Computed values

RuBC [Amm2] was studied in r²SCAN (remark: doubtful: the cell and its end members may not have kept one structure), where its energy of mixing from RuB2 and RuC2 in the Pmmn structure equals 87.87 meV/atom.